First-principles data

| crystal | symmetry | method | result |
|---|---|---|---|
| Zr5Si3 | I4/mcm | the RPA on formation and cohesion (on PBEsol's orbitals) | RPA atomization energy per atom 6.19 eV atom⁻¹ |
| LiTl2 | I4/mmm | the RPA on formation and cohesion (on PBEsol's orbitals) | RPA atomization energy per atom 2.04 eV atom⁻¹; formation energy E_f at the RPA level -0.12 eV atom⁻¹ |